r2SCAN run on Ga5Al3N6As2 (Cm) finished: electronic density of states near the Fermi level (within about 0.4 eV) = 0.046 states/eV per atom
PBEsol run on Sr2SiCN4 (C2/m) finished: bulk elastic modulus = 43 GPa
PBEsol run on CuCr2S4 (Fd-3m), starting from the Fd-3m phase finished: volumetric mass density = 4.327 g/cm³, average nearest-neighbor distance = 2.259 Å, unit cell dimension a = 9.684 Å, minimum pair distance r_min around Cu sites = 2.223 Å; vs experiment: a = 9.822 Å (spinel, X-ray diffraction)
r2SCAN+D3(BJ) run on SiS2 (P63/mmc) finished: median energy of optical transitions = 6.243 eV, total energy with respect to the I4/mcm structure = 583.1 meV per atom